{"formula": "gas-phase reaction LiCl → Li + Cl", "xc": "r²SCAN-D4//PBE0-D3(BJ)", "remark": "not checked against measurements", "ΔH_diss(298 K) of the bond [kJ mol⁻¹]": 461.1}